Simulation summary

We ran GGA-PBEsol on Ge migration along the hcp Ru (10-12)[1-210] symmetric tilt GB (remark: the same calculation in r2SCAN missed its lab check) and found that its relative energy of substitutional Ge, referenced to the most stable Ge state there is 0.00 eV, its energy of the Ge–vacancy pair on the Ru lattice sites above the Ge ground-state configuration there is 1.27 eV and its excess energy of interstitial or interstitialcy Ge over the most favorable Ge state there is 3.57 eV.